First-principles data

Compound  Symmetry  Case  Theory  Surface energy [J/m2]
Gd2ZrO5  Pnma  (110) surface  r2SCAN  1.03
CdGaSbS(11-20)  R3m, rhombohedral  -  r2SCAN+rVV10  0.56